Formula & Space group & Case & Method & Result \\
\hline
Si3Ge2Sn & P3m1 & +1% strain along [0001], no Poisson relaxation & PBE & theoretical band gap 0.00 eV \\
Al2PN & P-4m2 & - & MACE-MPA-0 (machine-learned potential) & shear modulus (Hill average) 52.54 GPa; Young's modulus (Hill average) 138.5 GPa; elastic constant C11 180.9 GPa; elastic constant C12 79.02 GPa; elastic constant C13 111.4 GPa; elastic constant C33 178.4 GPa \\